Formula & Space group & Case & Functional & Result \\
\hline
monoclinic hafnium niobium oxide HfNbO4 & C2/m & - & r2SCAN meta-GGA & density 6.734 g/cm³; average nearest-neighbor distance ⟨dNN⟩ 1.976 Å; lattice parameter a 12.94 Å; b-axis length 3.984 Å; c 6.749 Å; interaxial angle β in the conventional cell 108.0 degrees \\
tetragonal MnNi6In intermetallic & P4/mmm & - & MS1 & net magnetization 0.85 μB/atom \\
orthorhombic MgRuGa intermetallic & Amm2 & - & GGA-PBEsol & lowest Γ-point phonon frequency excluding acoustic modes (imaginary reported as negative) 82.55 cm^-1 \\
tetragonal nickel cobalt germanide NiCo2Ge2 & P4/mbm & under an applied pressure of 10 GPa & PET-OMat-S (machine-learned potential) & cell volume per atom 11.7 Å³/atom \\